Calculated properties

With GGA-PBEsol, we obtain for GeSi₄C₅ (I-4) (using the SnSi₄C₅ cell parameters) (remark: without LO-TO splitting) a highest Γ-point phonon frequency of 786 cm⁻¹.

Calculations on Zn₂Hg₃Cd₃Se₈ (Cmm2) ((001) in-plane biaxial strain of +1.6%) with r2SCAN meta-GGA (remark: without LO-TO splitting) yield a highest Γ-point phonon frequency of 203 cm⁻¹.